Computed values

[r²SCAN] Ca6Au2In (Immm, No. 71): plasma energy ħω_p = 2.23 eV, v_F,rms = 3.11 ×10⁵ m/s, product of resistivity and mean free path = 34.6 ×10⁻¹⁶ Ω m², lowest plasma frequency ω_p = 1.70 eV, plasma frequency along the direction where it is highest = 2.79 eV, ρ_0λ along the best axis = 25.2 ×10⁻¹⁶ Ω m²